HSE06 gives tetragonal ordered ZnSe₀.₂Te₀.₈ (space group I4̄m2, no. 119) a computed energy band gap of 2.04 eV.

vdW-DF-cx gives orthorhombic GeNiO₃ (space group Cmcm, no. 63) a density of states N(E) averaged over approximately EF ± 0.2 eV of 0.119 states/eV per atom, a spin polarization around the Fermi energy of -99.99 % and a max. atomic spin moment ms of 1.551 Bohr magnetons.

HSE06@PBE predicts that MgHgCdS3 (space group P3m1) has a computed minimum direct band gap of 1.713 eV.

PBEsol predicts that Rb2AuRhF6 (space group Fm-3m) has a cell volume per atom of 16.4 Å³ per atom.

BLYP predicts that orthorhombic Li₂ScTe₄Y (space group Cmmm, no. 65) has a density of states N(E) averaged over approximately EF ± 0.4 eV of 0.312 states/eV per atom.

r2SCAN predicts that Mg3Cd2ZnSe6 (space group P3m1) has a conduction-band effective mass of 0.16 m_0.

SevenNet-l3i5 (machine-learned potential) predicts that tetragonal ClO₄Sb₂Sc (space group P4/mmm, no. 123) (remark: without LO-TO splitting) has a highest phonon wavenumber at q = 0 (without LO–TO splitting) of 536 cm-1.

PBEsol predicts that orthorhombic Cr₃Ge₂V₃ (space group Pmm2, no. 25) has a formation enthalpy of -0.34 eV per atom.

SevenNet-l3i5+D3(BJ) (machine-learned potential) predicts that trigonal HfSe₁₀Sn₄ (space group P3̄m1, no. 164) has a cell volume per atom of 25.9 Å³ per atom.

rVV10 predicts that triclinic C₁₁H₆ClO₃P (space group P1̄, no. 2) has a computed minimum direct band gap of 2.415 eV.

AM05 gives trigonal Mo₆Ni₂Pt (space group P3̄m1, no. 164) (remark: doubtful: it includes the strain energy of another functional's geometry) a formation enthalpy of 0.19 eV per atom.

r2SCAN predicts that monoclinic ordered MgGe₀.₅Si₀.₅O₃ (space group Cc, no. 9) (+2.4% uniaxial deformation along [001]) has a largest Mg–ligand distance in the first coordination shell of 2.541 Å and a mean lateral strain ε_lat of -0.344 %.

HSE12 gives monoclinic Ag₂Se₂SnTe₂Zn (space group C2, no. 5) a computed minimum direct band gap of 0.810 eV.

r2SCAN predicts that Co2Cu2Ni3 (space group Cm) has a ρ_calc of 9.171 g/cm^3, an average nearest-neighbour interatomic distance of 2.449 Å, a lattice constant a of 7.980 Å, a lattice parameter b of 3.560 Å, a c lattice constant of 5.392 Å and a ∠(a, c) of the conventional cell of 95.54 degrees.

BEEF-vdW gives cubic SSnSr₃ (space group Pm3̄m, no. 221) (remark: doubtful: the gap is so narrow that the bands may be crossed or inverted) a computed energy band gap of 0.06 eV.

GFN1-xTB (tight binding) predicts that monoclinic Pb₆SSeTe₄ (space group Cm, no. 8) (biaxially strained by -2% in the (100) plane) has an E_strained − E_unstrained of 16.50 meV per atom and a mean in-plane stress σ∥ (positive = tensile) of -5.162 GPa.